[DFT (PBE)] trigonal Li2AuCl3 [P-3m1] (remark: doubtful: it includes the strain energy of another functional's geometry): formation energy from the elements = -1.11 eV per atom
[optB88-vdW] tetragonal tantalum(V) oxide (Ta2O5) [I4/mmm]: formation energy from the elements = -2.96 eV per atom; vs experimental value: Ta2O5 (β, orthorhombic): formation enthalpy = -2047.3 kJ/mol
[DFT (PBEsol)] LiAu3 [I4/mmm]: formation energy from the elements = -0.34 eV per atom
[MACE-MPA-0 (machine-learned potential)] hexagonal HfMoSe2Te2 [P-6m2] (remark: doubtful: it includes the strain energy of another functional's geometry): formation energy from the elements = -0.76 eV per atom